Calculated properties

Q: What does HSE06 give for Se on As's site next to interstitial H in zinc-blende GaAs (F-43m) (charge +1, spin 1/2, about C3v symmetry, nucleus: As with 4 Ga at 2.42 to 2.46 Å, 3.63 Å from the atom with the most spin, mean of 3 alike) (remark: this charge is never the stable one; the isotropic part lacks core polarization; in a test radical the isotropic part was over 25% off the all-electron value)?
A: The ⁷⁵As principal hyperfine coupling constant of smallest magnitude is 15.0 MHz, the ⁷⁵As principal hyperfine coupling constant of intermediate magnitude is 15.7 MHz and the principal HFCC A(⁷⁵As), greatest in magnitude is 20.7 MHz.